Calculated properties

Compound & Space group & Case & Method & Remark & Result \\
\hline
tantalum (Ta) & Im-3m, cubic & Re_Ta at the 1/2⟨111⟩ edge dislocation, Burgers vector 1/2⟨111⟩, line along ⟨112⟩, glide plane (110), one defect per 8.0 Å of line & PBEsol & the same calculation in r2SCAN missed its lab check & binding energy to the dislocation (positive if they attract) 0.07 eV \\
gas-phase dissociation SeMe(OSiMe3)⁻ → SeMe⁻ + OSiMe3 & - & - & ωB97M-V//ωB97X-D3(BJ) & not checked against measurements & dissociation energy at 0 K 1.83 eV \\
dimerized Si(100) slab (2×1 reconstruction, one terminal H per dimer atom) & - & band of the Si-H stretch of SiH bonded to three Si (3 modes per cell) at the reacting site after the step Si-H* + Hf(OMe)4 → Si-Hf(OMe)3* + MeOH, 1.2 nm² cell & rev-vdW-DF2 & the product may have lower forms & mean length of the stretching bonds 1.510 Å \\
gaseous ZrH2Cl & - & name: chlorodihydridozirconium & binary-encounter-Bethe (BEB) theory on G0W0 levels//ωB97X-D3(BJ) & not checked against measurements; a structure keeps a stray imaginary mode & peak total electron-impact ionization cross section 9.74 Å²; electron energy at the peak of the ionization cross section 63 eV \\
initially bare Co(0001), after adsorbing 9.5 Cl per nm² & - & removal of one surface atom as CoCl2(g), 0.63 nm² cell & RPBE//r²SCAN+rVV10 & not checked against measurements; an upper bound & removal energy (at the easiest site found, with any ligands taken from the surface) 0.84 eV \\
alpha-cristobalite SiO$_{2}$ (101) surface carrying 4.9 × 10¹⁴ single silanols/cm² & - & band of the O-H stretch of OH bonded to Si and Zr (one mode per cell) at the reacting site before the step Zr-O-H* + HfCl4 → Zr-O-HfCl3* + HCl (earlier: ZrCl4 binds at O-H and loses Cl as HCl, then H2O replaces the grafted group's Cl with OH, releasing HCl (three times)), 1.6 nm² cell & rev-vdW-DF2 & not checked against measurements & infrared intensity (per cell, field normal to the surface) 13 km/mol \\
shorted capacitor of polar (Pca21) Hf0.5Zr0.5O2 (001) on Ti-ended TiN(111) and under Al(111) & - & 8 cation planes thick, ordered alloy, rock-salt TiN and fcc Al strained to fit the film, abrupt single-domain model, polarization counted from cubic fluorite, polarized away from the top interface & r²SCAN+rVV10 & not checked against measurements; the top electrode is strained by up to 6.9%; an electrode reconstructed; the film became distorted at an interface & out-of-plane polarization in the film's middle as a share of the bulk's 84 % \\
the gas-phase dissociative electron attachment e⁻ + ZrCl3(NCO) → ZrCl3 + NCO⁻ & - & - & CCSD(T)//ωB97X-D3(BJ) & not checked against measurements & thermochemical threshold energy at 0 K 1.48 eV \\